Computed values

HSEsol predicts that SnCdO<sub>2</sub> (P4/nmm, No. 129) (pressurized to 1 GPa) has a calculated band gap of 1.65 eV.

HSEsol predicts that HfSiC<sub>2</sub> (P6<sub>3</sub>mc, No. 186) has a calculated band gap of 1.69 eV.

DFT (r2SCAN) predicts that ThTi2O6 (C2/m) (+1% uniaxial strain along [001]) has a calculated band gap of 3.44 eV.

DFT-LDA gives ordered W<sub>0.5</sub>Mo<sub>0.5</sub>TaS<sub>4</sub> (P3m1, No. 156) (pressurized to 3 GPa) a calculated band gap of 0.00 eV.

hybrid DFT (HSE06) predicts that rutile titania ((100)-plane biaxial strain: +1.5%, cell clamped out of plane) has a calculated band gap of 3.29 eV. Measurements on unstrained TiO2 (rutile, P42/mnm) find a band gap of 3.02 eV (indirect).

HSEsol predicts that a sheet of ScInSb2S6 has a calculated band gap of 1.53 eV.

DFT (r2SCAN) predicts that Zn3InScO6 (R3m) has a calculated band gap of 1.47 eV.

PBE0@PBE gives GeSi<sub>2</sub>O<sub>6</sub> (C222, No. 21) a calculated band gap of 7.18 eV.